* tetragonal S1 Ta2 (P4/nmm): rev-vdW-DF2 density of electronic states g(E) within roughly 0.4 eV on either side of the Fermi level 0.514 states/eV per atom
* triclinic La3 Sc1 Te6 Y2 (P-1), iodine-on-tellurium substitution (next to 3 La, 1 Sc and 2 Y), 1 in 18: r²SCAN density of electronic states g(E) within roughly 0.4 eV on either side of the Fermi level 0.686 states/eV per atom
* tetragonal O1 Sc2 (101) surface (I41/amd), 11.9 Å film: vdW-DF-cx density of electronic states g(E) within roughly 0.2 eV on either side of the Fermi level 0.921 states/eV per atom
* orthorhombic Ge1 Ti3 (010) surface (Cmcm), 9.1 Å film: MVS E_vac − EF 4.54 eV